Computed values

Within r²SCAN, Ni₅Zn₂As [I4/mmm] is found to have a resistivity times mean free path along worst axis of 11.9 ×10⁻¹⁶ Ω m². Within r²SCAN, Eu₂NiRhIn₄ [Amm2] is found to have a site moments (Ni) of -0.09 μB and a site moments (Rh) of -0.09 μB. CaAg₂BiSb [P4/nmm] was studied in r2SCAN+rVV10, where its mean Bader basin volume (Ca) equals 16.7 Å³, its mean Bader basin volume (Ag) equals 24.0 Å³, its mean Bader basin volume (Bi) equals 32.0 Å³ and its mean Bader basin volume (Sb) equals 33.1 Å³. Within r²SCAN, Sc₄ZnGa [C2/m] is found to have a plasma frequency of 2.45 eV, a rms Fermi velocity of 3.08 ×10⁵ m/s, a resistivity times mean free path of 27.3 ×10⁻¹⁶ Ω m², a lowest plasma frequency of 0.89 eV, a highest plasma frequency of 3.23 eV and a resistivity times mean free path along best axis of 16.8 ×10⁻¹⁶ Ω m². Within HSE06, Rb3Tm2PuS6 [C2/m] (remark: 4f levels left out) is found to have a theoretical least direct gap of 2.85 eV. Na₄PaHf₃S₈ [R3̄m] was studied in r²SCAN, where its electrons per atom (filled shells, Pa 6d) equals 2.8, its electrons per atom (filled shells, Pa 5f) equals 1.8, its band centre from the Fermi level (filled shells, Pa 5f) equals -1.62 eV, its electrons per atom (filled shells, Hf 5d) equals 2.9, its electrons per atom (filled shells, S 3p) equals 4.7 and its band centre from the Fermi level (filled shells, S 3p) equals -4.68 eV. ordered BaGa₂.₅Al₁.₅ [Ibam] was studied in r²SCAN, where its mean Bader charge (Ba) equals 1.19 e, its mean Bader charge (Ga) equals -0.93 e and its mean Bader charge (Al) equals 0.75 e. YbGeI₄ [C2/m] was studied in r²SCAN, where its r2SCAN gap without the coupling equals 0.27 eV. Sc₃Mg₃Pd₂Pt [P6̄2m] was studied in r²SCAN, where its theoretical band gap with spin-orbit coupling equals 0.00 eV. Y₁₀Ge₃Se₇ [C2/m] was studied in r²SCAN, where its mean Bader charge (Y) equals 1.74 e, its mean Bader charge (Ge) equals -2.16 e and its mean Bader charge (Se) equals -1.56 e. C₁₀H₂₄ClGaN₂O₂ [P1̄] was studied in r2SCAN with spin–orbit coupling, where its r2SCAN gap with the coupling equals 5.28 eV. Li₄ThSe₄ [C2/m] was studied in r2SCAN shifted to the HSE06 gap, where its onset of direct absorption at 1 per μm equals 2.96 eV, its theoretical onset above band gap equals 0.15 eV, its onset of direct absorption at 10 per μm equals 3.73 eV, its direct absorption at 589 nm equals 0.00 per μm and its efficiency of an ideal solar cell 0.5 μm thick by direct absorption equals 4.7 %. Within r2SCAN+rVV10, Tl₂CaCeS₄ [P2/m] is found to have an electron effective mass of 18.00 electron masses. Within r2SCAN+rVV10, C₅H₁₀N₂O₈Zn [P1̄] is found to have an electron mass (at 18° from the normal to the bc plane) of 2.5 m_e and an electron mass (at 15° from b) of 6.0 m_e. CsBaPdO3 [C2/m] was studied in r²SCAN, where its electron effective mass equals 4.30 electron masses. TiNbRu [Cmcm] was studied in r²SCAN, where its mean Bader charge (Ti) equals 1.34 e, its mean Bader charge (Nb) equals 0.25 e and its mean Bader charge (Ru) equals -1.59 e. Within r²SCAN, Y4Ru3Pd [P4/mmm] is found to have a mean Bader basin volume (Y) of 14.6 Å³, a mean Bader basin volume (Ru) of 25.3 Å³ and a mean Bader basin volume (Pd) of 25.4 Å³. Ag₂MgTiS₄ [I4̄] was studied in r2SCAN shifted to the HSE06 gap, where its refractive index at long wavelengths equals 2.49, its electronic permittivity equals 6.22, its refractive index at 589 nm equals 2.77, its birefringence at long wavelengths equals 0.065, its birefringence at 589 nm equals 0.087 and its onset of direct absorption at 1 per μm equals 2.77 eV. ScNiP [P21/m] was studied in r²SCAN, where its formation energy equals -1.3 eV per atom. Within r²SCAN, SrIrPtAl5 [Imm2] is found to have a formation energy of -0.8 eV per atom. MnPd₂Cu [Fm3̄m] was studied in r²SCAN, where its plasma frequency equals 5.54 eV, its rms Fermi velocity equals 9.04 ×10⁵ m/s, its resistivity times mean free path equals 14.9 ×10⁻¹⁶ Ω m² and its spin polarisation of current equals 32 %. Within r²SCAN, Ti3IrN [Imma] is found to have a states at Fermi level with spin-orbit coupling of 0.35 per eV per atom and a cohesive energy with spin-orbit coupling of 6.34 eV/atom. ZnCoO₃ [C2/c] was studied in r2SCAN+U, where its field gradient Vzz (Zn) equals 3.13 ×10²¹ V/m², its field gradient's asymmetry (Zn) equals 0.31, its quadrupole coupling size (Zn) equals 9.23 MHz and its highest NQR line (Zn) equals 2.72 MHz. Sr3Zn4Ge4 [Immm] was studied in r²SCAN, where its electrons per atom (filled shells, Zn 3d) equals 10, its band centre from the Fermi level (filled shells, Zn 3d) equals -7.74 eV, its electrons per atom (filled shells, Ge 4s) equals 1.7, its band centre from the Fermi level (filled shells, Ge 4s) equals -8.77 eV, its electrons per atom (filled shells, Ge 4p) equals 4.0 and its band centre from the Fermi level (filled shells, Ge 4p) equals -2.62 eV.